DFT results

formula, space group, system, functional, remark, result, experiment
W2C, "Pbcn, No. 60", -, LAK, doubtful: it includes the strain energy of another functional's geometry, energy of formation 0.1 eV per atom, W2C (hexagonal): formation enthalpy = -26.4 kJ/mol (298 K)
SnS2, Fd-3m, -, PBE+D3(BJ), -, Poisson's ratio (Hill average) 0.228; longitudinal speed of sound in a polycrystal 4.264 km/s; transverse speed of sound in a polycrystal 2.532 km/s; elastic Debye temperature 293.1 K, -
AlGaSc2O6, "P-6m2, No. 187", "-3% (0001) biaxial strain, out-of-plane dimension fixed", SevenNet-l3i5 (machine-learned potential), -, "energy relative to the unstrained cell 29.28 meV/atom; mean in-plane stress, positive in tension -15.46 GPa", -
Na6CSe, "P-6m2, No. 187", -, MACE-MPA-0 (machine-learned potential), -, volume 23 Å³ per atom, -
BaNaF3, "Pm-3m, No. 221", -, AM05, -, volume 15 Å³ per atom, -
Sn4CGe3, Amm2, -, GGA-PBEsol, -, volume 25 Å³ per atom, -
Ni4SiGe3, "Pm, No. 6", -, r²SCAN+rVV10, -, density of states within about 0.2 eV of the Fermi level 0.264 states/eV per atom, -
ScCaSi, "P4/nmm, No. 129", -, GGA-PBEsol, -, energy of formation -0.5 eV per atom, -